DFT results

With DFT-r2SCAN, we obtain for Zn5Au3La (P4/mmm, No. 123) a net magnetic moment μ of 0.00 Bohr magnetons per atom.
With DFT-r2SCAN, we obtain for Sn2ZnAu2Cu2Ni2Ba (P-6m2, No. 187) a net magnetic moment μ of 0.00 Bohr magnetons per atom.
Calculations on CdTeO2F2 (I41md) with r2SCANh yield a net magnetic moment μ of 0.00 Bohr magnetons per atom.
Calculations on PdCo4S5 (I-4, No. 82) with DFT-PBEsol yield a net magnetic moment μ of 0.00 Bohr magnetons per atom.
Calculations on Li3MnO4 (lithium manganate(V)) (Pmn2_1, No. 31) with r2SCAN+U (remark: the magnetic order is undecided) yield a net magnetic moment μ of 0.25 Bohr magnetons per atom.
Calculations on Mg4BAsSe4 (P4/mmm, No. 123) with r2SCAN+rVV10 yield a net magnetic moment μ of 0.00 Bohr magnetons per atom.
With r2SCAN+rVV10, we obtain for Au3SeF (P1, No. 1) a net magnetic moment μ of 0.00 Bohr magnetons per atom.
Calculations on NiAl3O8H4 (Pmn2_1, No. 31) with r2SCAN+U yield a net magnetic moment μ of 0.06 Bohr magnetons per atom.